DFT results

formula, space group, functional, enthalpy of formation [eV/atom]
BiAuTeSe, Cm, r²SCAN+rVV10, -0.11
Mg6As, "P-1, no. 2", r2SCAN, -0.22
SrY2ZnO5, "P2_1/m, no. 11", r2SCAN, -3.09
Li2HfTeO6, "R3, no. 146", r²SCAN+rVV10, -2.30